DFT results

1. H3PO4-mediated Si–O bond hydrolysis in SiF3–OSi(OSiH3)3 (SiO2 cluster model) in water, microsolvated by 3 extra waters, 1 mol/L etchant, associative route: ωB97M-V/C-PCM//B3LYP-D4 (remark: this method missed its lab check; the change with temperature is unreliable) log10 of the Eyring rate constant per bond (s⁻¹) at 80 °C and 1 M etchant 5.2, log10 of the Eyring rate constant per bond (s⁻¹) at 160 °C and 1 M etchant 4.6
2. lone Mg adatom on the hydroxylated α-Al2O3(0001) surface at a bridging-OH density of 15.3 nm⁻², unreacted with the surface: HSE06+D3(BJ)//r2SCAN+rVV10 (remark: the same calculation in r2SCAN+rVV10 missed its lab check) binding energy relative to the free atom (positive = bound) 0.58 eV
3. diamond-cubic Ge (Fd-3m), Mn on Ge's site, at the measured lattice, charge -2, spin 5/2, about Td symmetry: PBEsol on HSE06 geometries total spin population on the Ge atoms 0.86 electrons, total spin population on the Mn atoms 4.14 electrons
4. heavily doped AlP (F-43m) with 3.12% substitution of Al by Ge ([Ge] = 7.6×10²⁰ cm⁻³), neutral dopants in a periodic supercell, undoped r2SCAN lattice parameters, without SOC: HSE06 on r2SCAN geometries (remark: not checked against measurements; its carriers are neither clearly free nor bound) mean energy of the majority-spin Ge s level in the conduction band (above the valence band edge) 2.39 eV, bottom of the majority-spin Ge s level in the conduction band (above the valence band edge) 2.39 eV, top of the majority-spin Ge s level in the conduction band (above the valence band edge) 2.39 eV, filling of the majority-spin Ge s level in the conduction band 99 %, share on Ge of the majority-spin Ge s level in the conduction band 29 %
5. bare anatase TiO2(101), N atom (bonded to N and O) of intact adsorbed N2O, coverage 0.86 per nm²: r2SCAN+rVV10 interatomic distance between bonded N atoms 1.13 Å, N–O bond length 1.17 Å, perpendicular height above the outermost heavy atom of the adsorbate-free substrate 1.9 Å
6. gaseous CrCp(NO), name: (cyclopentadienyl)(nitrosyl)chromium: ωB97M-V//ωB97X-D3(BJ) (remark: not checked against measurements; a ground state's spin is unsure; spin-contaminated) EA_adiab 1.40 eV
7. ZrSiO4 (I41/amd), Ge on Zr's site: DFT-r2SCAN r_min(Ge–O), charge state q = +2 1.87 Å, displacement of Ge from the lattice site in charge state +2 0.47 Å, r_min(Ge–O), charge state q = +1 1.90 Å, displacement of Ge from the lattice site in charge state +1 0.26 Å, r_min(Ge–O), charge state q = 0 1.94 Å, displacement of Ge from the lattice site in charge state 0 0.26 Å
8. monoclinic ZrO2 (P21/c, monoclinic), Pd substitutional on Zr (PdZr), charge -3, spin 1/2, about C1 symmetry, nucleus: Zr with 7 O at 2.06 to 2.32 Å, 2.93 Å from the atom with the most spin: PBEsol on HSE06 geometries (remark: not checked against measurements) quadrupole interaction constant eQV_zz/h for zirconium-91 17.6 MHz
9. zincblende BN, Mg–Mg defect pair (MgB–MgB), charge -1, spin 1/2, about C2v symmetry, nucleus: Mg with 4 N at 1.82 to 1.86 Å, part of the defect, 1.86 Å from the atom with the most spin, mean of 2 alike: DFT-HSE06 e²qQ/h for ²⁵Mg 17.1 MHz, EFG asymmetry parameter η 0.08, Voronoi atomic spin population ρ 0.016 electrons, Ns↑ − Ns↓ in the atom's PAW sphere -0.002 electrons, site-projected net spin of p character (PAW sphere) 0.007 electrons, atomic d spin population ρd (PAW sphere) 0.009 electrons
10. [Mg(C2H6O7P2)(H2O)4] = [Mg(C2H5O7P2)(H2O)4]⁻ + H⁺ in aqueous solution, ligand, in any protonation state: 1-hydroxyethane-1,1-diphosphonate: PBE0-D3(BJ)/SMD//B3LYP-D4 with no outer waters and a literature proton hydration energy (remark: the same calculation in ωB97M-V/SMD missed its lab check; the method's mean absolute error on like measurements is 4.1 log units) dissociation constant (pKa, 25 °C) 7.7
11. single Co atom adsorbed at a close-packed step of V(110): RPBE (remark: the same calculation in r2SCAN+rVV10 missed its lab check on metal adatoms; the adatom is metastable, as it's lower once it enters or rearranges the surface; the program warned about an electronic state; functionals disagree on its spin) adsorption energy of the adatom attached to the step from the lower terrace, free-atom reference (negative = bound) -4.631 eV
12. reaction Hf(cyclo[CCHCHCHCH])Cp(NH)Cl* → Hf(cyclo[CCHCHCHCH])Cp(NH)* + Cl* on Hf/N-terminated HfN(100): optB88-vdW//rev-vdW-DF2 (remark: this method puts whole depositions too far uphill) reaction energy relative to isolated adsorbed species, without coadsorbate interactions -0.43 eV